Simulation summary

| formula | symmetry | theory | m* of holes parallel to the (001) plane [m0] |
|---|---|---|---|
| TlScSe4 | P4/nbm | r2SCAN+rVV10 | 0.28 |